Calculated properties

Task: estimate the PBEsol on rescaled r2SCAN geometries result for an interstitial I atom in cobalt monosilicide (P2₁3, cubic) (I_Si plus the kicked-out Si atom, p_HI = p_H₂ = 1 bar, competing compounds not considered) (remark: not checked against measurements; the small cell strains the interstitial, raising its energy).
Answer: common logarithm of the equilibrium I-to-host atom ratio in solid solution at 100 °C -157.3, common logarithm of the equilibrium I-to-host atom ratio in solid solution at 400 °C -89.6 and common logarithm of the equilibrium I-to-host atom ratio in solid solution at 800 °C -58.2

Task: estimate the r2SCAN+rVV10 on rescaled r2SCAN geometries result for an interstitial I atom in titanium disilicide (Fddd, orthorhombic) (kick-out configuration with I on the Si site, in equilibrium with 1 bar I2, provided no compound precipitates) (remark: not checked against measurements; the small cell strains the interstitial, raising its energy).
Answer: common logarithm of the equilibrium I-to-host atom ratio in solid solution at 100 °C -68.0, common logarithm of the equilibrium I-to-host atom ratio in solid solution at 400 °C -40.0 and common logarithm of the equilibrium I-to-host atom ratio in solid solution at 800 °C -27.0